Simulation summary

At the DFT-r2SCAN level, tetragonal Cu4MnSe4(001) surface [I-42m, No. 121] (11.1 Å film) shows a mean distance to the nearest neighbour of 2.371 Å, a distance between the film's outermost nuclei of 10.57 Å and a shortest distance between two atoms of 2.276 Å.

According to DFT-PBEsol, Sn incorporated on the Pd sublattice (Sn_Pd) (11-fold site) in trigonal Pd2Ge [P31m, No. 157] (1 in 18) has a substitution energy of 1.32 eV.